Calculated properties

Q: What does BEEF-vdW give for Ag2HgSiOTe3 [Cm] (remark: doubtful: it includes the strain energy of another functional's geometry)?
A: The formation energy is -0.31 eV per atom.

Task: estimate the HISS result for the (110) surface of Mg3HfNi4 [P4/mmm] (10.9 Å film) (remark: doubtful: it includes the strain energy of another functional's geometry).
Answer: surface energy 1.40 J/m²

Q: What does hybrid DFT (HSE06) give for the (11-20) surface of Hf4AuGaN2 [P-6m2] (6.4 Å film)?
A: The calculated band gap is 0.00 eV.

Task: estimate the DFT (r2SCAN) result for a (110) film of LaYRuCu (about 7 Å thick, with Au for the outermost Cu).
Answer: density of states within about 0.2 eV of the Fermi level 0.615 states/eV per atom

Q: What does rVV10 give for a 2D sheet of ZrSSe [Pmn2_1] (layer count 5)?
A: The hole mass (harmonic mean over directions) is 0.228 m_e.

Task: estimate the DFT (r2SCAN) result for Y6Pd4MgGa [I4/mmm].
Answer: formation energy -0.74 eV per atom

Task: estimate the DFT (r2SCAN) result for neutral W on the Mo site (W_Mo) in TaW5Mo2 [I4/mmm] (32-atom cell, chemical potentials of the pure elements).
Answer: formation energy -0.02 eV

Q: What does hybrid DFT (HSE06) give for the (110) surface of NiB [I41/amd] (5.2 Å film)?
A: The calculated band gap is 0.00 eV.
As measured, bulk NiB (Cmcm) has a band gap of 0 eV (metallic, no gap).

Q: What does HSE12s give for Cd substituting for Ag (site 1 of 2) in Ba2Ag [P31m] (1 in 9)?
A: The density of states within about 0.4 eV of the Fermi level is 1.068 states/eV per atom.

Task: estimate the optB86b-vdW result for a neutral Sn vacancy (V_Sn) in RuRhZnSn [F-43m] (supercell of 32 atoms).
Answer: density of states within about 0.4 eV of the Fermi level 0.708 states/eV per atom

Q: What does r²SCAN+D3(BJ) give for Sc4Zn3Si [R-3m]?
A: The density of states within about 0.2 eV of the Fermi level is 0.630 states/eV per atom.

Q: What does hybrid DFT (HSE06) give for a Ta4WC5(110) slab [I4/mmm] (thickness t = 8.8 Å)?
A: The density of states within about 0.2 eV of the Fermi level is 0.267 states/eV per atom.

Q: What does hybrid DFT (HSE06) give for a Rb4OBr2(100) slab [I4/mmm] (thickness t = 8.1 Å)?
A: The electron affinity is 1.49 eV.

Q: What does DFT (r2SCAN) give for a Ti atom occupying a Ca lattice site (Ti_Ca) (next to 12 Al and 4 Ca) in Ca3YAl8 [P3m1] (substituted fraction x = 1/9)?
A: The lattice constant a is 5.588 Å, the lattice constant c is 9.043 Å, the mean distance from the doped site to its 16 nearest neighbours is 3.237 Å and the change in volume per atom is -2.388 %.

Q: What does SevenNet-0 (machine-learned potential) give for Ca4Co4B3C [I4mm]?
A: The transverse speed of sound in a polycrystal is 2.621 km/s and the elastic Debye temperature is 336.7 K.

Q: What does DFT (PBEsol) give for a Mo atom occupying a Cr lattice site (Mo_Cr) in CrRhAs [P31m] (substituted fraction x = 1/9) (remark: not the ground state)?
A: The density of states within about 0.4 eV of the Fermi level is 0.841 states/eV per atom, the spin polarisation near the Fermi level is 28.67 %, the net spin moment of the cell is 24.85 μB and the largest spin moment on one atom is 3.068 μB.

Q: What does DFT (r2SCAN) give for a neutral Ag vacancy (V_Ag) (site 1 of 5) in Ag14InSn [P4/mmm] (supercell of 32 atoms)?
A: The density of states within about 0.4 eV of the Fermi level is 0.290 states/eV per atom.

Q: What does AM05 give for Au2Cu3 [I4/mmm] (remark: doubtful: it includes the strain energy of another functional's geometry)?
A: The formation energy is -0.02 eV per atom.

Q: What does DFT (PBEsol) give for a Ru atom occupying a Ti lattice site (Ru_Ti) in h-TiAl2 (substituted fraction x = 1/12)?
A: The density of states within about 0.4 eV of the Fermi level is 0.516 states/eV per atom.

Q: What does DFT (r2SCAN) give for neutral interstitial H (H_i) in Ba2PdAg3Sb4 [P-4m2] (supercell of 30 atoms)?
A: The largest shift of a host atom is 0.215 Å.

Q: What does DFT (PBEsol) give for a NbW(001) slab [P4/nmm] (thickness t = 19.4 Å)?
A: The density of states within about 0.2 eV of the Fermi level is 0.987 states/eV per atom.

Q: What does TM give for a V3C(100) slab [Pmmn] (thickness t = 10.4 Å)?
A: The density of states within about 0.2 eV of the Fermi level is 1.095 states/eV per atom.

Task: estimate the DFT (r2SCAN) result for a VCoGe(100) slab [Pnma] (thickness t = 11.9 Å).
Answer: work function 4.01 eV

Q: What does DFT (r2SCAN) give for the (010) surface of TiW2NbO8 [Imm2] (6.9 Å film)?
A: The work function is 5.34 eV.

Task: estimate the DFT (PBEsol) result for the (10-10) surface of Ti3Ir2Ge3 [P-62m] (12.2 Å film).
Answer: surface energy 2.24 J/m²

Task: estimate the DFT (r2SCAN) result for an Y6CoBr10(001) slab [P-1] (thickness t = 8.4 Å).
Answer: surface energy 0.11 J/m²

Task: estimate the mBEEF result for Ta2W [I4/mmm] (remark: doubtful: it includes the strain energy of another functional's geometry).
Answer: formation energy -0.06 eV per atom

Q: What does DFT (LDA) give for a Hf2NbC3(001) slab [I4/mmm] (thickness t = 13.6 Å)?
A: The density of states within about 0.2 eV of the Fermi level is 0.205 states/eV per atom.

Q: What does PET-OMat-S (machine-learned potential) give for a fluorite-type AuIn2(311) slab (thickness t = 11.8 Å)?
A: The surface energy is 0.62 J/m².

Q: What does PET-OMat-S (machine-learned potential) give for Sr3Au2Sn2 [C2/m]?
A: The formation energy is -0.71 eV per atom.

Q: What does r²SCAN+SOC give for a Rh atom occupying an Al lattice site (Rh_Al) in H-phase Ti2AlN (12.5% Rh-doped)?
A: The density of states within about 0.4 eV of the Fermi level is 0.432 states/eV per atom.

Q: What does PET-OMat-S (machine-learned potential) give for TaAuAl [P4/nmm]?
A: The shear modulus (Hill average) is 38.60 GPa, the Young's modulus (Hill average) is 105.9 GPa, the elastic constant C11 is 162.3 GPa, the elastic constant C12 is 132.6 GPa, the elastic constant C13 is 112.5 GPa and the elastic constant C33 is 200.7 GPa.